DFT results

Q: What does r2SCAN meta-GGA give for Y₂VB₆ (P6/mmm, No. 191)?
A: The volume-normalized absorption cross section of a small nanosphere in water (400–700 nm) is 14 μm²/μm³ and the volume-normalized absorption cross section of a small nanosphere in water (700–1350 nm) is 4.8 μm²/μm³.

Task: estimate the r2SCAN meta-GGA result for HfTiCuZn (F4̄3m, No. 216).
Answer: DOS at the Fermi level (SOC included) 0.68 per eV per atom and cohesive energy Ec including the spin-orbit interaction 4.16 eV atom⁻¹

Task: estimate the HSE06 hybrid DFT result for K₂Y₂TeS₆ (C2/m, No. 12).
Answer: computed Eg^dir 3.10 eV, computed band gap with SOC 2.86 eV and computed smallest direct gap including spin–orbit coupling (SOC) 2.86 eV

Task: estimate the r2SCAN+U result for Mn₂Nb₂O₇ (C2/m, No. 12).
Answer: stiffness matrix element C46 3.6 GPa

Q: What does r2SCAN meta-GGA give for V6IrSn (Pm-3)?
A: The computed energy band gap is 0.00 eV.

Task: estimate the HSE06 hybrid DFT result for NaMo₂O₂(PO₄)(P₂O₇) (P2₁/c, No. 14).
Answer: computed Eg^dir 3.09 eV

Q: What does r2SCAN+rVV10 give for KAgBeCl4 (P21/m)?
A: The electric field gradient (EFG) Vzz at potassium nuclei is -0.92 ×10²¹ V/m², the potassium electric field gradient (EFG) asymmetry parameter is 0.36, the K NQCC (absolute value) is 1.34 MHz, the highest K NQR frequency is 0.682 MHz, the electric field gradient (EFG) Vzz at silver nuclei is -3.75 ×10²¹ V/m² and the silver electric field gradient (EFG) asymmetry parameter is 0.36.

Task: estimate the r2SCAN meta-GGA result for Rh₃IrGe₄ (Pm, No. 6).
Answer: V/N 15.2 Å³/atom

Task: estimate the r2SCAN+rVV10 result for LaYBi (P4/nmm, No. 129).
Answer: stiffness matrix element C11 86.4 GPa, stiffness matrix element C12 45.1 GPa, stiffness matrix element C13 33.4 GPa, stiffness matrix element C33 108 GPa, stiffness matrix element C44 24.3 GPa and stiffness matrix element C66 42.5 GPa

Q: What does r2SCAN meta-GGA give for Hf₃Co₄Ge₂Si₂ (Immm, No. 71)?
A: The magnetization is 0.15 T and the spin polarization at EF is 1 %.

Q: What does r2SCAN meta-GGA give for La₄RuPt₂ (Pbam, No. 55)?
A: The ρλ along the worst axis is 33.3 ×10⁻¹⁶ Ω m².

Task: estimate the r2SCAN meta-GGA result for CoRuSn₄ (I422, No. 97).
Answer: Drude plasma energy ħΩ_p 3.34 eV, rms electron group velocity at EF 5.24 ×10⁵ m/s, ρ·λ 25.4 ×10⁻¹⁶ Ω m², lowest plasma frequency ωp 3.07 eV, largest intraband plasma frequency 3.46 eV and electrical resistivity times electron mean free path (ρ·λ) for transport along the best axis 25.1 ×10⁻¹⁶ Ω m²

Q: What does r2SCAN meta-GGA give for AuGaSn2 (R3m)?
A: The V/N is 23.9 Å³/atom.

Task: estimate the r2SCAN+U result for Li₂Mn₃SnO₈ (Cmc2₁, No. 36).
Answer: V/N 10.3 Å³/atom

Q: What does r2SCAN+U give for Na₂Co(AsO₄)(CO₃) (P2₁/m, No. 11)?
A: The electron DOS effective mass is 3.2 m_e, the effective conduction band density of states (300 K) is 1.4e+20 cm^-3, the energy difference between the first and second conduction bands is 0.17 eV, the hole effective mass is 5.5 m_e, the density-of-states mass md* for holes is 8.6 m_e and the effective DOS Nv (T = 300 K) is 6.3e+20 cm^-3.

Task: estimate the r2SCAN meta-GGA result for V₃Ni₁₂Al (P6̄m2, No. 187).
Answer: magnetization 0.098 T and spin polarization at EF 27 %